Simulation summary

With GGA-PBEsol, we obtain for YNi2GeAs (I4mm) a wavenumber of the lowest-lying optical phonon at the Brillouin zone centre (negative if imaginary) of 78.95 cm^-1.
Calculations on Fe3PtNi2 (Cmmm) with GGA-PBEsol yield a wavenumber of the lowest-lying optical phonon at the Brillouin zone centre (negative if imaginary) of 134.4 cm^-1.
With GGA-PBEsol, we obtain for WIrTiAl (F-43m) a wavenumber of the lowest-lying optical phonon at the Brillouin zone centre (negative if imaginary) of 98.34 cm^-1.
With HSE12, we obtain for L12 NbIr₃ (at 2 GPa) a wavenumber of the lowest-lying optical phonon at the Brillouin zone centre (negative if imaginary) of 147.1 cm^-1.
Calculations on Zn3Sn2SiP6 (C2) (on the lattice of Zn3SiGe2P6) with GGA-PBEsol yield a wavenumber of the lowest-lying optical phonon at the Brillouin zone centre (negative if imaginary) of 67.37 cm^-1.
Calculations on In₅Ga₂P₅As₂ (R3m, no. 160) (at 1 GPa) with r²SCAN yield a wavenumber of the lowest-lying optical phonon at the Brillouin zone centre (negative if imaginary) of 30.78 cm^-1.
Calculations on GePb₂Te₃ (P3̄m1, no. 164) (at 6 GPa) with r²SCAN yield a wavenumber of the lowest-lying optical phonon at the Brillouin zone centre (negative if imaginary) of 49.98 cm^-1.
With vdW-DF-cx, we obtain for Cs₂LiAlCl₆ (Fm3̄m, no. 225) (+2.25% biaxial strain in the (111) plane) a wavenumber of the lowest-lying optical phonon at the Brillouin zone centre (negative if imaginary) of 58.48 cm^-1.
Calculations on LaLuCu₂O₂Se₂ (P4mm, no. 99) (-2.4% uniaxial strain along [100]) with GGA-PBEsol yield a wavenumber of the lowest-lying optical phonon at the Brillouin zone centre (negative if imaginary) of 54.99 cm^-1.
Calculations on Ba₂WO₅ (Pnma, no. 62) (+3% uniaxial strain along [001], other dimensions held) with r²SCAN yield a wavenumber of the lowest-lying optical phonon at the Brillouin zone centre (negative if imaginary) of 41.33 cm^-1, a mean electronic dielectric constant ε∞ of 4.147 and an isotropically averaged refractive index n(λ → ∞) of 2.037.
With GGA-PBEsol, we obtain for Mg₂Pb₂SnS₅ (R3m, no. 160) (at 2 GPa) a wavenumber of the lowest-lying optical phonon at the Brillouin zone centre (negative if imaginary) of 40.42 cm^-1.
Calculations on NbNiAg (P6₃/mmc, no. 194) with GGA-PBEsol yield a wavenumber of the lowest-lying optical phonon at the Brillouin zone centre (negative if imaginary) of 49.77 cm^-1.
With PET-OMAD-S+D3(BJ) (machine-learned potential), we obtain for Zn₅Se₄Te (I4̄m2, no. 119) (+2% biaxial strain in the (100) plane, other dimensions held) a wavenumber of the lowest-lying optical phonon at the Brillouin zone centre (negative if imaginary) of 45.09 cm^-1.
Calculations on FrLaS₂ (P6₃/mmc, no. 194) with GGA-PBEsol yield a wavenumber of the lowest-lying optical phonon at the Brillouin zone centre (negative if imaginary) of 34.73 cm^-1, a mean electronic dielectric constant ε∞ of 5.164, an isotropically averaged refractive index n(λ → ∞) of 2.272 and a birefringence (ne − no) of -0.123.
With GGA-PBEsol, we obtain for Ca₂AuZn₃ (R3̄m, no. 166) a wavenumber of the lowest-lying optical phonon at the Brillouin zone centre (negative if imaginary) of 79.41 cm^-1, a phonon-induced electrical resistivity parallel to the basal plane at room temperature of 13.96 μΩ·cm, an e-ph resistivity at room temperature (I ∥ c) of 14.43 μΩ·cm, a λe-ph of 0.408 and an electronic mean free path ℓ at room temperature of 8.443 nm.
With GGA-PBEsol, we obtain for LiAg₂SbS₄ (I4̄, no. 82) (-0.5% uniaxial strain along [110]) a wavenumber of the lowest-lying optical phonon at the Brillouin zone centre (negative if imaginary) of 27.51 cm^-1.
With r²SCAN, we obtain for YOBr (P4/nmm) (on the lattice of LaOBr) a wavenumber of the lowest-lying optical phonon at the Brillouin zone centre (negative if imaginary) of 27.55 cm^-1, a mean electronic dielectric constant ε∞ of 3.976, an isotropically averaged refractive index n(λ → ∞) of 1.994 and a birefringence (ne − no) of -0.135.
Calculations on Ca₂HFCl₂ (P4̄m2, no. 115) with optPBE-vdW yield a wavenumber of the lowest-lying optical phonon at the Brillouin zone centre (negative if imaginary) of 137.5 cm^-1.
With r²SCAN, we obtain for SiGe₉ (I4̄m2, no. 119) (-0.8% uniaxial strain along [110]) a wavenumber of the lowest-lying optical phonon at the Brillouin zone centre (negative if imaginary) of 66.42 cm^-1.
Calculations on LiBa₂AgBi₂ (P6̄m2, no. 187) with GGA-PBEsol yield a wavenumber of the lowest-lying optical phonon at the Brillouin zone centre (negative if imaginary) of 33.70 cm^-1.
With HSE06, we obtain for YCu₄Zn₂ (I4/mmm, no. 139) (+1.5% biaxial strain in the (001) plane) a wavenumber of the lowest-lying optical phonon at the Brillouin zone centre (negative if imaginary) of 92.23 cm^-1.
Calculations on GaB₃PAs₃ (Cm, no. 8) with GFN1-xTB (tight binding) yield a wavenumber of the lowest-lying optical phonon at the Brillouin zone centre (negative if imaginary) of 21.95 cm^-1.
Calculations on YClBr₂ (C2/m, no. 12) (+0.75% biaxial strain in the (001) plane) with PET-MAD-S 1.6+D3(BJ) (machine-learned potential) yield a wavenumber of the lowest-lying optical phonon at the Brillouin zone centre (negative if imaginary) of 42.14 cm^-1.
Calculations on PdNiP (P6̄2m, no. 189) with GGA-PBEsol yield a wavenumber of the lowest-lying optical phonon at the Brillouin zone centre (negative if imaginary) of 94.04 cm^-1.